Calculated properties

Within HSE06 ΔSCF on r2SCAN geometries, Sc on Ga's site next to Zn on Ga's site in wurtzite GaN (P63mc) (charge -1, atom: N with 2 Ga at 1.90 Å, 1 Zn at 2.02 Å and 1 Sc at 2.03 Å, 2.0 Å from the defect) (remark: such values missed their lab check) is found to have a core-level N 1s binding-energy shift (relative to the perfect crystal) of -1.26 eV.
An N atom (bonded to 4 Ti at 1.97 to 2.21 Å; 2.4 Å from the defect's centre; 0.5 Å into the electrode from the electrode's outer plane) at interstitial F (0.6 Å outside the electrode's outer plane) in a stack of monoclinic HfO2(010) between TiN(001) electrodes with 7.5 more O per nm² was studied in PBEsol ΔSCF on r2SCAN geometries (remark: atoms' shifts narrowly missed their lab check; one small model of the interface; includes a wider rearrangement of the stack; atoms move off their sites), where its core-level N 1s binding-energy shift (relative to the same atom without the defect) equals -0.65 eV, its initial-state part of the N 1s shift (relative to the same atom without the defect) equals -0.56 eV and its final-state (screening) part of the N 1s shift (relative to the same atom without the defect) equals -0.09 eV.
Within RPBE ΔSCF on r2SCAN+rVV10 geometries, an N atom (in C12H29N3Ta; bonded to 2 C and Ta) of the adsorbed product of the step Ta(NtBu)(NEt2)3 → Ta(NtBu)(NEt2)2* + NEt2* on clean (100) surface of TiN (adsorbed at an areal density of 0.86/nm²) (remark: not checked against measurements; the product may have lower forms; the hole is probably overscreened in this small cell) is found to have a core-level N 1s binding-energy shift (relative to N bonded to 2 C and Ta in gaseous Ta(NtBu)(NEt2)3, after adding the adsorbate-free surface's work function) of -0.99 eV.
Within HSE06 ΔSCF on r2SCAN geometries, Zr on Al's site next to Zr on Al's site in wurtzite AlN (P63mc) (charge -2, atom: N with 2 Al at 1.78 Å and 2 Zr at 2.10 to 2.26 Å, 2.1 Å from the defect) (remark: such values missed their lab check) is found to have a core-level N 1s binding-energy shift (relative to the perfect crystal) of -2.35 eV.
Within HSE06 ΔSCF on r2SCAN+rVV10 geometries, an N atom (in C12H29N3Ta; bonded to 2 C and Ta) of the adsorbed product of the step O-H* + Ta(NtBu)(NEt2)3 → O-Ta(NtBu)(NEt2)2* + HNEt2 on HfO2(-111) (monoclinic, hydroxylated, 2.3 terminal OH nm⁻² + 2.3 bridging OH nm⁻²) (adsorbed at an areal density of 0.76/nm²) (remark: not checked against measurements; the product may have lower forms) is found to have a core-level N 1s binding-energy shift (relative to N bonded to 2 C and Ta in gaseous Ta(NtBu)(NEt2)3) of 0.20 eV.
Within HSE06 ΔSCF on r2SCAN+rVV10 geometries, an N atom (bonded to N and C) of intact adsorbed benzotriazole on hydroxylated m-ZrO2(-111) slab with 4.5 bridge-bonded OH per nm² of surface (adsorbed at an areal density of 0.75/nm²) (remark: not checked against measurements; at best metastable, as a reacted form is lower; a bond of the surface opens) is found to have a core-level N 1s binding-energy shift (relative to N bonded to N and C in gaseous benzotriazole) of -0.75 eV.
An N atom (bonded to 1 H at 1.02 Å and 2 Si at 1.71 to 1.76 Å; 2.9 Å from the defect's centre; 5.6 Å into the amorphous Si3N4 from the other interface) at an N vacancy (charge +1; 3.6 Å into the amorphous Si3N4 from the interface) in a stack of Si3N4 on Si(111) was studied in r2SCAN ΔSCF on HSE06 geometries (remark: atoms' shifts narrowly missed their lab check; one small model of the interface; atoms move off their sites), where its core-level N 1s binding-energy shift (relative to the same atom without the defect) equals 1.04 eV.
Within HSE06 ΔSCF on r2SCAN geometries, the hydrogen–sulfur complex (H_i–S_N) in cubic BN (F-43m) (charge 0, atom: N with 4 B at 1.54 to 1.57 Å, 1.9 Å from the defect) (remark: such values missed their lab check) is found to have a core-level N 1s binding-energy shift (relative to the perfect crystal) of -0.47 eV.
Within HSE06 ΔSCF, an N atom (bonded to 3 Si at 1.69 to 1.83 Å; 2.6 Å from the defect's centre; 5.1 Å into the amorphous Si3N4 from the interface at the Ga face (0001) of GaN) at an N dangling bond (backed by two Si) (charge 0; spin moment 1 μB; 3.3 Å into the amorphous Si3N4 from the interface at the Ga face (0001) of GaN) in a stack of Si3N4 on the polar faces of GaN (remark: atoms' shifts narrowly missed their lab check; one small model of the interface; the mean of any spin-split line) is found to have a core-level N 1s binding-energy shift (relative to the same atom without the defect) of -0.05 eV.
An N atom (bonded to 2 C and Sn, and to Ta of the surface; one of 2 alike) of intact adsorbed Sn(NMe2)4 on bare cubic TaN(100), distorted (coverage 0.65 per nm²) was studied in RPBE ΔSCF on r2SCAN+rVV10 geometries (remark: not checked against measurements; the thin slab distorts; the surface is metastable, as it has a lower form; the slab is probably too thin, so it may be 0.4 eV off; at best metastable, as a reacted form is lower), where its core-level N 1s binding-energy shift (relative to N bonded to 2 C and Sn in gaseous Sn(NMe2)4, after adding the adsorbate-free surface's work function) equals -0.67 eV.
Within r2SCAN ΔSCF on r2SCAN+rVV10 geometries, an N atom (in C8H24HfN4; bonded to 2 C and Hf; one of 3 alike) of reacted Hf(NMe2)4 (turned into C8H24ClHfN4 (with Cl from the slab, on Ge)) on 2×1-reconstructed Ge(100) slab with both atoms of every dimer singly Cl-terminated (adsorbed at an areal density of 0.78/nm²) (remark: not checked against measurements; other products may be lower) is found to have a core-level N 1s binding-energy shift (relative to N bonded to 2 C and Hf in gaseous Hf(NMe2)4) of -0.22 eV, an initial-state part of the N 1s shift (relative to N bonded to 2 C and Hf in gaseous Hf(NMe2)4) of 0.99 eV and a final-state (screening) part of the N 1s shift (relative to N bonded to 2 C and Hf in gaseous Hf(NMe2)4) of -1.21 eV.
An N atom (in C12H31MoN4, which has no bond to the surface; bonded to H, 2 C and Mo) of reacted Mo(NtBu)2(NMe2)2 (turned into C12H31MoN4 (with H from the slab, with no bond to the surface)) on Ru(0001) with 1 ML of H in fcc sites (adsorbed at an areal density of 0.63/nm²) was studied in PBEsol ΔSCF on r2SCAN+rVV10 geometries (remark: not checked against measurements; other products may be lower; a charge-transfer final state, so the main line may lie higher), where its core-level N 1s binding-energy shift (relative to N bonded to 2 C and Mo in gaseous Mo(NtBu)2(NMe2)2, after adding the adsorbate-free surface's work function) equals 2.53 eV.